Formula  Space group  Method  Formation enthalpy [eV per atom]
As1 N1 Ni2 Y1  Cmcm, #63  r²SCAN  -0.9